First-principles data

Rb3AlP2 in Ibam by HSE06 => theoretical band gap 1.29 eV
CrCs2Br6 in No. 225 by r²SCAN+U+rVV10 => mean Bader charge (Cs) 0.84 e, mean Bader charge (Cr) 1.49 e, mean Bader charge (Br) -0.53 e